Computed values

Task: estimate the PET-MAD-S 1.6+D3(BJ) (machine-learned potential) result for Li4CuNCl2 in Immm.
Answer: lowest zone-centre optic mode frequency (negative when imaginary) 111.2 cm^-1

Q: What does DFT (PBEsol) give for Cs2AgAuTe2 in P-6m2?
A: The lowest zone-centre optic mode frequency (negative when imaginary) is 31.05 cm^-1.

Q: What does rigid-ion Morse (force field) give for SrCoGe2O6 in C2/c?
A: The lowest zone-centre optic mode frequency (negative when imaginary) is 75.41 cm^-1.

Task: estimate the rVV10 result for Ag2TcI6 in R-3.
Answer: lowest zone-centre optic mode frequency (negative when imaginary) 29.94 cm^-1